| formula | space group | system | functional | remark | result |
|---|---|---|---|---|---|
| TaOsTe4 | Pmn21 | r2SCAN structure, axes a < b < c | LAK | without dispersion, so weakly bound layers or chains may lie too far apart | a-axis ρ₀λ figure of merit in the constant-mean-free-path approximation 28.8 ×10⁻¹⁶ Ω m²; b-axis ρ₀λ figure of merit in the constant-mean-free-path approximation 130 ×10⁻¹⁶ Ω m²; c-axis ρ₀λ figure of merit in the constant-mean-free-path approximation 334 ×10⁻¹⁶ Ω m²; ρ×λ figure of merit (constant mean free path, from the isotropic average of the conductivity tensor) 66.2 ×10⁻¹⁶ Ω m² |
| Th3P4-type La3Te4 | - | r2SCAN-relaxed structure | GGA-PBEsol | without dispersion, so weakly bound layers or chains may lie too far apart | ρ₀ × λ, isotropic constant electron mean free path 29.5 ×10⁻¹⁶ Ω m² |
| PdBi intermetallic | P6_3/mmc | - | LAK | not checked against measurements | a-axis ρ₀λ figure of merit in the constant-mean-free-path approximation 9.92 ×10⁻¹⁶ Ω m²; c-axis ρ₀λ figure of merit in the constant-mean-free-path approximation 11.8 ×10⁻¹⁶ Ω m²; direction-averaged ρ₀λ product (constant mean free path approximation) 10.5 ×10⁻¹⁶ Ω m² |
| gold thallium antimonide (AuTlSb) | Pna2_1 | r²SCAN meta-GGA geometry, axes labelled b, a, c from longest to shortest | LAK | without dispersion, so weakly bound layers or chains may lie too far apart | a-axis ρ₀λ figure of merit in the constant-mean-free-path approximation 108 ×10⁻¹⁶ Ω m²; b-axis ρ₀λ figure of merit in the constant-mean-free-path approximation 51.9 ×10⁻¹⁶ Ω m²; c-axis ρ₀λ figure of merit in the constant-mean-free-path approximation 89.3 ×10⁻¹⁶ Ω m²; ρ×λ figure of merit (constant mean free path, from the isotropic average of the conductivity tensor) 75.5 ×10⁻¹⁶ Ω m² |
| AlB2-type NbB2 | P6/mmm | r2SCAN structure | r²SCAN | - | a-axis ρ₀λ figure of merit in the constant-mean-free-path approximation 6.10 ×10⁻¹⁶ Ω m²; c-axis ρ₀λ figure of merit in the constant-mean-free-path approximation 5.87 ×10⁻¹⁶ Ω m²; ρ×λ figure of merit (constant mean free path, from the isotropic average of the conductivity tensor) 6.03 ×10⁻¹⁶ Ω m² |
| CuZrSiP | P4/nmm | r2SCAN-relaxed structure | r²SCAN | - | a-axis ρ₀λ figure of merit in the constant-mean-free-path approximation 26.2 ×10⁻¹⁶ Ω m²; c-axis ρ₀λ figure of merit in the constant-mean-free-path approximation 56.9 ×10⁻¹⁶ Ω m²; ρ×λ figure of merit (constant mean free path, from the isotropic average of the conductivity tensor) 31.9 ×10⁻¹⁶ Ω m² |
| scandium nickel silicide (Sc3NiSi3) | C2/m | r²SCAN geometry, b < a < c setting | r²SCAN | - | ρ×λ figure of merit (constant mean free path, from the isotropic average of the conductivity tensor) 24.5 ×10⁻¹⁶ Ω m² |
| calcium indium nitride (Ca4In2N) | I4_1/amd | r2SCAN-relaxed structure | HSE06 | - | a-axis ρ₀λ figure of merit in the constant-mean-free-path approximation 28.8 ×10⁻¹⁶ Ω m²; c-axis ρ₀λ figure of merit in the constant-mean-free-path approximation 132 ×10⁻¹⁶ Ω m²; ρ×λ figure of merit (constant mean free path, from the isotropic average of the conductivity tensor) 38.9 ×10⁻¹⁶ Ω m² |
| scandium tin carbide (Sc3SnC) | Pm-3m | r2SCAN-relaxed structure | GGA-PBEsol | - | ρ₀ × λ, isotropic constant electron mean free path 19.8 ×10⁻¹⁶ Ω m² |
| Zr2Al | I4/mcm | r2SCAN structure | LAK | - | a-axis ρ₀λ figure of merit in the constant-mean-free-path approximation 16.4 ×10⁻¹⁶ Ω m²; c-axis ρ₀λ figure of merit in the constant-mean-free-path approximation 10.1 ×10⁻¹⁶ Ω m²; ρ×λ figure of merit (constant mean free path, from the isotropic average of the conductivity tensor) 13.6 ×10⁻¹⁶ Ω m² |
| L12 Ag3Mg | - | r2SCAN-relaxed structure | r2SCAN + SOC | - | ρ₀ × λ, isotropic constant electron mean free path 8.62 ×10⁻¹⁶ Ω m² |
| rhodium telluride (Rh3Te4) | C2/m | structure optimized with r2SCAN, axes chosen so that a > c > b | r2SCAN + SOC | - | ρ×λ figure of merit (constant mean free path, from the isotropic average of the conductivity tensor) 23.0 ×10⁻¹⁶ Ω m² |
| Y3Ir | Pnma | r2SCAN structure, axes c < a < b | HSE06 | - | a-axis ρ₀λ figure of merit in the constant-mean-free-path approximation 42.6 ×10⁻¹⁶ Ω m²; b-axis ρ₀λ figure of merit in the constant-mean-free-path approximation 34.0 ×10⁻¹⁶ Ω m²; c-axis ρ₀λ figure of merit in the constant-mean-free-path approximation 27.8 ×10⁻¹⁶ Ω m²; ρ×λ figure of merit (constant mean free path, from the isotropic average of the conductivity tensor) 33.8 ×10⁻¹⁶ Ω m² |
| NbIr | P4/mmm | - | r²SCAN | not checked against measurements; the phonons aren't converged; the lattice has imaginary phonons at 295 K in one or more functionals | a-axis ρ₀λ figure of merit in the constant-mean-free-path approximation 5.72 ×10⁻¹⁶ Ω m²; c-axis ρ₀λ figure of merit in the constant-mean-free-path approximation 6.24 ×10⁻¹⁶ Ω m²; direction-averaged ρ₀λ product (constant mean free path approximation) 5.89 ×10⁻¹⁶ Ω m² |
| Y3Au2 intermetallic | P4/mbm | r2SCAN-relaxed structure | r2SCAN + SOC | - | a-axis ρ₀λ figure of merit in the constant-mean-free-path approximation 55.8 ×10⁻¹⁶ Ω m²; c-axis ρ₀λ figure of merit in the constant-mean-free-path approximation 21.6 ×10⁻¹⁶ Ω m²; ρ×λ figure of merit (constant mean free path, from the isotropic average of the conductivity tensor) 36.5 ×10⁻¹⁶ Ω m² |
| MnP-type IrSi | Pnma | - | r²SCAN | not checked against measurements; the lattice has imaginary phonons at 295 K in one or more functionals | a-axis ρ₀λ figure of merit in the constant-mean-free-path approximation 66.6 ×10⁻¹⁶ Ω m²; b-axis ρ₀λ figure of merit in the constant-mean-free-path approximation 8.17 ×10⁻¹⁶ Ω m²; c-axis ρ₀λ figure of merit in the constant-mean-free-path approximation 24.9 ×10⁻¹⁶ Ω m²; direction-averaged ρ₀λ product (constant mean free path approximation) 16.9 ×10⁻¹⁶ Ω m² |